HSE06-D3(BJ)//r2SCAN+rVV10 run on amorphous HfO2 surface with an OH density of 6.7 nm⁻², reaction [C4H9S]* + Hf(OtBu)4 → OtBu* + [C4H9S]Hf(OtBu)3 (Hf(OtBu)4 = tetrakis(tert-butoxo)hafnium) at a full inhibitor layer of butanethiol (bound by BuSH + OH* → C4H9S* + H2O; 3.3 per nm²), less one molecule per cell,, 1.19 nm² of surface per supercell (remark: not checked against measurements; in the adsorbed product the ligand only bridges to the surface; one patch of a glass that a learned potential made) finished: reaction energy (from the separated reactants to the adsorbed products) = 0.00 eV
HSE06 hybrid DFT run on α-quartz silicon(IV) oxide in No. 154, fluorine at an interstitial site, charge 0, spin 1/2, about C1 symmetry, nucleus: Si with 4 O at 1.59 to 1.62 Å, 3.63 Å from the atom with the most spin (remark: the isotropic part lacks core polarization) finished: principal ²⁹Si hyperfine value (smallest in size) = -5.91 MHz, principal ²⁹Si hyperfine value (middle in size) = -6.29 MHz, principal ²⁹Si hyperfine value (largest in size) = -10.7 MHz